Calculated properties

dry ice (carbon dioxide), under 1 GPa | r2SCAN+D3(BJ) | theoretical smallest direct gap: 7.577 eV
Cu1 O8 S2 Sc1 (C2/m, No. 12) | TPSS | theoretical smallest direct gap: 2.216 eV